HSE06 predicts that the hydrogen interstitial complexed with niobium incorporated on the zirconium sublattice in monoclinic zirconia (charge +1, spin 1/2, about C1 symmetry, nucleus: Zr with 7 O at 2.05 to 2.28 Å, 3.43 Å from the atom with the most spin) (remark: hardly checked against measurements for such a metal; the isotropic part is numerically unsure by about 3 MHz; the isotropic part lacks core polarization) has an a_iso(⁹¹Zr) of -5.30 MHz.